First-principles data

We ran PBEsol on the (010) surface of Si2CGe in Cm (5.1 Å film) and found that its density of states within about 0.2 eV of the Fermi level is 0.399 states/eV per atom.